DFT (LDA) predicts that Si substituting for Sb (site 3 of 6) in InGa2Sb3 [P3m1] (1 in 18) has a substitution energy E_sub of 0.8 eV.

DFT-PBEsol predicts that a (010)-oriented surface of CaAs2 [No. 62] (5.7 Å thin film) (remark: doubtful) has an E_vac − EF of 4.0 eV.

DFT-HSE06 gives substitutional Au on the Ru site (Au_Ru) in Ru12W [No. 204] (1-in-24 replacement) (remark: doubtful: it includes the strain energy of another functional's geometry) a substitution energy E_sub of 0.6 eV.

DFT-r2SCAN gives a (110)-oriented surface of InPdTiZr [No. 99] (10.6 Å thin film) a mean density of states in a window of roughly ±0.2 eV centred on EF of 0.876 states/eV per atom.

DFT-r2SCAN gives Al2GaRhSc3Ge2 [No. 38] a bulk modulus B0 of 113 GPa.

r²SCAN+D3(BJ) predicts that VW3S4Se4 [No. 156] has a mean density of states in a window of roughly ±0.4 eV centred on EF of 0.107 states/eV per atom, an electron spin polarization in an energy window around EF of -41.13 % and a maximum local spin moment of 0.965 μB.

DFT-PBEsol gives a (10-10)-oriented surface of Au6MgBa2Si [No. 166] (7.8 Å thin film) an E_vac − EF of 3.7 eV.

HSE12 gives a (11-20)-oriented surface of chromium gallium carbide (Cr2GaC) [No. 166] (4.3 Å thin film) a mean density of states in a window of roughly ±0.2 eV centred on EF of 0.192 states/eV per atom, an electron spin polarization in an energy window around EF of 38.14 % and a maximum local spin moment of 2.732 μB.